{"compound": "W", "space_group": "Pm-3n", "system": "Cu migration by the interstitial mechanism", "method": "DFT (r2SCAN)", "remark": "not checked against measurements", "E_sol of Cu at the highest saddle point (μ_Cu = E_bulk) [eV]": 6.56}
{"compound": "antipolar orthorhombic (Pbca) ZrO2 with Ti on 6.25% of the cation sites", "system": "clamped to the polar phase's (001) plane at +2% biaxial strain, in its own lowest orientation, one quasi-random Zr30Ti2O64 cell", "method": "r2SCAN+rVV10", "remark": "not checked against measurements", "total energy difference with respect to the Pca2_1 ferroelectric film [meV per formula unit]": -7.6}
{"compound": "a-InGaZnO (In:Ga:Zn = 5:1:6)", "system": "O atom (bonded to 2 In and 2 Zn at 1.99 to 2.20 Å), melt-quench model no. 1, without defects", "method": "LAK on r2SCAN geometries", "remark": "such values missed their lab check; a learned potential made the glass; the sign means little, as η is near 1", "¹⁷O C_Q [MHz]": 2.25}
{"compound": "rutile TiO2 supercell (8 formula units) containing 2 oxygen vacancies and 4 Ga substituting for Ti", "system": "lowest-energy arrangement identified, unstressed, P1, a ≤ b in the ideal rutile setting, single-domain constant-strain response at 0 K", "method": "DFT-LDA", "remark": "the same calculation in r2SCAN+rVV10 missed its lab check; the rutile cell is probably only metastable; undoped rutile TiO2 comes out much too soft", "average static dielectric constant": 27.8, "static relative permittivity along the a axis": 30.2, "static dielectric constant along b": 30.5, "εc(0)": 22.5}
{"compound": "SrAuSi3", "space_group": "I4mm, No. 107", "system": "r2SCAN lattice parameters and atomic positions", "method": "LAK", "average Fermi velocity [×10⁵ m/s]": 9.91}
{"compound": "gas-phase reaction ZnMe(hfac) → ZnMe + hfac", "system": "hfac: hexafluoroacetylacetonato", "method": "a collision-limit estimate on ωB97M(2)//PBE0-D3(BJ)", "remark": "not checked against measurements", "upper-limit estimate of log10(k∞ / s⁻¹) at T = 200 °C": -29.3, "upper-limit estimate of log10(k∞ / s⁻¹) at T = 300 °C": -20.8, "upper-limit estimate of log10(k∞ / s⁻¹) at T = 400 °C": -14.8}
{"compound": "TaP", "space_group": "I41md, No. 109", "system": "unsupported (112) film with a thickness of 1.09 nm, made, thickness: 10 atomic layers, surfaces: nonequivalent, top termination: Ta", "method": "DFT (r2SCAN)", "remark": "not checked against measurements; magnetic here, unlike the bulk, perhaps spuriously", "E − E_bulk per atom at 0 K [eV per atom]": 0.424, "energy relative to bulk, normalised to the nominal surface area (T = 0 K) [J m⁻²]": 2.34}
{"compound": "Y-doped wurtzite GaN with Y on 33.3% of cation sites", "system": "(0001) film, -3% epitaxial strain, one Ga32Y16N48 SQS supercell, single-domain state", "method": "DFT-LDA", "remark": "the same calculation in r2SCAN+rVV10 missed its lab check", "effective piezoelectric coefficient d33,f of a clamped film along the film normal [pm/V]": 3.87}
{"compound": "amorphous In-Ga-Zn oxide (In:Ga:Zn = 5:1:3)", "system": "O atom (bonded to 1 In and 2 Ga; 2.98 Å from the defect) at an O vacancy holding one H (charge +1; as H on metal; the missing O was bonded to 2 In, 1 Ga and 1 Zn; nearest metals In at 2.0 Å, In at 2.2 Å, Zn at 2.5 Å, Ga at 2.8 Å and Zn at 3.6 Å)", "method": "DFT (r2SCAN)", "remark": "not checked against measurements; a learned potential made the glass; the structure isn't a minimum in HSE06; without the cell's charged background, about 0.2 eV higher per unit of positive charge; with the core hole its sign may differ", "O 1s binding energy shift without final-state effects, relative to the O average in the defect-free film [eV]": 0.82, "initial-state oxygen 1s core-electron binding energy minus that of the same atom without the defect [eV]": 0.24}
{"compound": "Hf dopant on the Zr site at the 180° (110) domain wall in orthorhombic Pca2_1 Hf0.5Zr0.5O2", "system": "with the tetragonal pattern reversed and the polar layers in register, cations ordered in planes that alternate along c, charge 0, defect at (0.5, 0, 0.5) of the non-polar parent's cell, one defect per 74 Å² of wall, wall moving with oxygen crossing the cation plane", "method": "PBEsol on r2SCAN+rVV10 geometries", "remark": "not checked against measurements; depends on the cell's width", "activation energy for the domain wall to step through the defect (easier direction) [eV]": 0.226, "Ea for the wall step through the defect, harder direction [eV]": 0.255, "ΔE_barrier for the DW to pass the defect, overall, easier direction [eV]": 0.270, "overall barrier to wall passage through the defect, higher-barrier direction [eV]": 0.276, "Eb of the pristine domain wall (same wall area) [eV]": 0.256}
{"compound": "alpha-quartz SiO2", "space_group": "P3221, No. 154", "system": "Os substituting for Si (OsSi), total spin moment of 2 μB in the -2 charge state and 3 μB in the -3 charge state", "method": "DD-r2SCAN", "remark": "a lower electronic state was found; an unsure charge correction; such values missed their lab check", "reorganization energy in charge state -2, from the optimized geometry of charge state -3 [eV]": 1.53, "HR factor, q = -2, starting at the q = -3 geometry": 49, "effective phonon energy at charge -2, -2/-3 configuration coordinate [meV]": 26, "reorganization energy in charge state -3, from the optimized geometry of charge state -2 [eV]": 1.66, "HR factor, q = -3, starting at the q = -2 geometry": 57, "effective phonon energy at charge -3, -2/-3 configuration coordinate [meV]": 24}
{"compound": "the reaction Rh(acac)3* → Rh(CH3C(O)CHC(CH2)O)(acac)2* + H* on Rh(111) precovered with 10.2 Si per nm²", "system": "1.57 nm² cell, acac: acetylacetonate", "method": "RPBE//rev-vdW-DF2", "remark": "the barrier may be too high, as the path starts above the reactants' lowest state; the surface itself rearranges", "TS energy vs. gas-phase reactant [eV]": 2.23, "transition-state destabilization relative to the clean surface, both energies referenced to the gas (positive = less stable) [eV]": 0.18}
{"compound": "polar orthorhombic (Pca21) HfO2 with uncompensated vacancies on 1.56% of the O sites", "system": "(001) film at +2% biaxial strain, Hf32O63 cell, single domain, axis 1 the long one and 3 along the polarization as counted from fluorite", "method": "r2SCAN+rVV10", "remark": "not checked against measurements", "effective piezoelectric coefficient d33,f of a clamped film along the film normal [pm/V]": -6.00}
{"compound": "substitutional C_O in the a-HfO2-based stack between TaN(001) electrodes, O excess 4.8 nm⁻²", "system": "site coordinated to 2 Hf and 1 Ta, 2.0 Å from the electrode's surface plane at interface 1, 8.0×10¹³ cm⁻²", "method": "DFT (r2SCAN)", "remark": "one site in one model", "change in the electrode's Bader electron count caused by the defect": -0.56, "nearest-neighbour distance of the C atom (C–Ta) [angstrom]": 1.96, "charge state of the C atom by Bader charge partitioning [e]": -1.72}
{"compound": "Ni(acac)2 adsorbed on Al/Ni-terminated NiAl(110) precovered with 2.4 CH3 per nm²", "system": "1.64 nm² cell, acac: acetylacetonate", "method": "optB88-vdW//rev-vdW-DF2", "remark": "the same calculation in rev-vdW-DF2 missed its lab check on clean surfaces", "adsorption energy, with more negative values meaning stronger binding [eV]": -2.06, "change in E_ads with respect to the pristine surface (positive = less strongly bound) [eV]": -0.03}
{"compound": "hydroxylated α-Al2O3(0001), with 15.3 bridging OH per nm²", "system": "reaction O-H* + Hf(MeCp)2Me(OMe) → O-Hf(MeCp)2(OMe)* + CH4 (first ligand exchange), 1.37 nm² cell", "method": "rev-vdW-DF2//r2SCAN+rVV10", "remark": "not checked against measurements", "E_ads of the unreacted molecule (negative = bound) [eV]": -0.84, "ΔE_rxn from the separated reactants to the separated products [eV]": -1.09, "reaction energy at the most stable site found, from separated reactants to separated products [eV]": -1.75, "energy of reaction from isolated reactants to adsorbed products, before any product desorbs [eV]": -1.31, "desorption energy E_des (gaseous product) [eV]": 0.22}
{"compound": "transition state of the gas-phase ligand metathesis of SnCl4 with Si2H6 yielding SnHCl3 and SiH3SiH2Cl", "system": "on the singlet surface", "method": "ωB97X-D3(BJ)", "imaginary-mode wavenumber (magnitude) [cm⁻¹]": 310, "length of the extra tin-silicon bond connecting the two reaction partners [angstrom]": 3.22, "bond order (Mayer) of the additional Sn···Si bonding interaction between the reactants": 0.16, "net Hirshfeld charge on the first reactant moiety [e]": -0.03}
{"compound": "LiAl", "space_group": "Fd-3m, No. 227", "system": "native Al interstitial (Al_{i})", "method": "DFT (PBEsol)", "remark": "the same calculation in r2SCAN missed its lab check on diffusion in compounds; its lowest form is Al on Li's site plus Li interstitial", "activation barrier for hopping [eV]": 0.21, "energy of the migration saddle point above the unreconstructed defect configuration [eV]": 0.08}
{"compound": "Si-decorated bcc Mo Σ11(113)[1-10] symmetric tilt GB", "system": "dopant on Mo site, 3.04 dopant atoms/nm²", "method": "PBEsol + Landauer transport", "remark": "the same calculation in r2SCAN missed its lab check on pure metals' clean boundaries; may not be converged", "additional specific resistance due to the solute [fΩ m²]": 0.25, "specific resistance [fΩ m²]": 1.07, "mean reflection coefficient for electrons [%]": 57.3, "Landauer G/A [×10¹⁵ S/m²]": 0.5374}
{"compound": "a-InGaZnO (In:Ga:Zn = 3:1:1)", "system": "O atom (bonded to 3 In and 1 Ga; 3.12 Å from the defect) at interstitial H (charge -1; as a hydroxyl; nearest metals In at 2.5 Å, In at 2.6 Å, In at 2.7 Å, Zn at 2.8 Å and In at 2.8 Å)", "method": "HSE06 on r2SCAN geometries", "remark": "such values missed their lab check; a learned potential made the glass; metals trap two of the electrons, and in HSE06 such forms are almost never as stable as charge +1; includes a lasting rearrangement of the glass", "¹⁷O C_Q [MHz]": 2.15}
{"compound": "Ruddlesden-Popper-type Sr5Ti4O13", "system": "(001) film at +2% biaxial strain, space group Cmc21, the ideal Ruddlesden-Popper cell's axes a ≤ b, single domain at 0 K and fixed strain", "method": "DFT (PBEsol)", "remark": "the same calculation in r2SCAN+rVV10 missed its lab check; the cell is polar, so this may be a frozen ferroelectric's response", "minimum principal static relative permittivity": 36.3, "second-largest principal static dielectric constant": 57.5, "largest eigenvalue of the static dielectric tensor": 94.3}
{"compound": "the reactant complex of the gas-phase protolysis TiBr4 + HCOOH → Ti(HCOO)Br3 + HBr", "system": "singlet", "method": "ωB97X-D3(BJ)", "H-Br bond distance (bond that forms during the reaction) [angstrom]": 2.23, "Mayer bond index of the H-Br bond that the reaction creates": 0.14}
{"compound": "Si(001)-(2×1):H surface, apart from the reacting sites", "system": "reaction SiHCl3(g) → SiCl3* + H* (dissociative adsorption; SiCl3 goes to the Si atom and H to the Ge atom) at the two atoms of one dimer (bare Si and bare Ge), A = 2.36 nm² per surface cell", "method": "transition-state theory on rev-vdW-DF2//r2SCAN+rVV10", "remark": "r2SCAN+rVV10 missed its lab check on barriers", "base-10 logarithm of the rate constant (s⁻¹) at 800 °C, with the adsorbed state as the initial state": 8.8, "base-10 logarithm of the rate constant (s⁻¹) at 1000 °C, with the adsorbed state as the initial state": 9.3}
{"compound": "amorphous In-Ga-Zn oxide (In:Ga:Zn = 1:3:2)", "system": "O atom (bonded to 2 In and 1 Ga; 3.00 Å from the defect) at an O vacancy holding two H (charge +2; as one H on metal and a hydroxyl; the missing O was bonded to 2 In and 1 Ga; nearest metals Ga at 1.9 Å, In at 2.1 Å, In at 2.2 Å, Ga at 3.2 Å and Ga at 3.2 Å)", "method": "HSE06 on r2SCAN geometries", "remark": "such values missed their lab check; a learned potential made the glass", "¹⁷O C_Q [MHz]": 5.96}
{"compound": "a random zinc-blende Al0.25In0.75As alloy", "method": "DFT (r2SCAN)", "mean Bader charge of In [e]": 0.85, "mean Bader charge of Al [e]": 2.08, "mean Bader charge of As [e]": -1.16}
{"compound": "the gas-phase dissociation Ga(O2CH) → Ga + O2CH", "method": "B2GP-PLYP-D3(BJ)//ωB97X-D3(BJ)", "remark": "not checked against measurements", "bond strength (BDE, 0 K) [eV]": 4.95}
{"compound": "β-ZrF4(100)", "system": "reaction ZrCl2* + F* + HCl(g) → ZrCl3* + HF(g) at a top Zr atom (originally bonded to 6 F), 1.54 nm² cell", "method": "RPBE//r2SCAN+rVV10", "remark": "not checked against measurements; a state may be metastable", "ΔE of ligand uptake [eV]": 0.79}
{"compound": "gas-phase reaction TaCl3(OH)2 → TaCl2(OH)2 + Cl", "method": "PBE0-D3(BJ)", "Ta-Cl bond length to the leaving ligand in the reactant [angstrom]": 2.375, "total Wiberg-Mayer bond index to the leaving ligand": 0.79, "relaxed force constant of the bond that breaks [N/m]": 169, "atoms-in-molecules (AIM) charge on the leaving ligand in the reactant [e]": -0.63, "De to unrelaxed fragments [kJ/mol]": 483}
{"compound": "amorphous In-Zn oxide (In:Zn = 1:3)", "system": "Zn atom (neighbours O at 1.94, 1.97, 1.99 and 2.09 Å; nearest metal Zn at 2.94 Å; 2.28 Å from the defect) at interstitial H (charge +1; as a hydroxyl; nearest metals Zn at 2.3 Å, Zn at 2.3 Å, Zn at 2.5 Å, Zn at 2.5 Å and In at 2.6 Å)", "method": "HSE06 ΔSCF on r2SCAN geometries", "remark": "not checked against measurements; a learned potential made the glass; without the cell's charged background, about 0.2 eV higher per unit of positive charge", "Zn 2p chemical shift in binding energy, referenced to the average of all Zn sites in the defect-free film [eV]": 0.39}
{"compound": "Ca-doped antipolar orthorhombic Pbca ZrO2 with 9.38% Ca on the cation sites and 4.69% charge-compensating O vacancies on the O sites", "system": "fully relaxed, single Zr29Ca3O61 SQS", "method": "HSE06 on r2SCAN+rVV10 geometries", "remark": "not checked against measurements; the polar phase is strongly distorted", "offset of the highest occupied level from that of the polar Pca2_1 phase, aligned at the anions [eV]": -0.13, "anion-aligned conduction band edge, with the polar Pca21 phase's conduction band edge as zero [eV]": 0.14}
{"compound": "W(110)/amorphous Al2O3/W(110) with an excess of 6.2 O atoms nm⁻²", "system": "O atom (bonded to 3 Al at 1.85 to 2.10 Å and 1 W at 2.11 Å; 2.1 Å into the amorphous Al2O3 from the electrode's outer plane) in a stack", "method": "PBEsol ΔSCF on r2SCAN geometries", "remark": "atoms' shifts narrowly missed their lab check; one small model of the interface; the stack has a lower, rebuilt form; the oxide's binding energies are probably too high", "BE(O 1s) from the Fermi level after calibration against a single measured line [eV]": 531.27}
{"compound": "gas-phase dissociative ionization e⁻ + mmp → Me2CO⁺ + CH2OMe + 2 e⁻", "system": "parent molecule: 1-methoxy-2-methyl-2-propoxyl radical", "method": "CCSD(T)//ωB97X-D3(BJ)", "remark": "not checked against measurements", "thermodynamic threshold energy at 0 K [eV]": 9.66}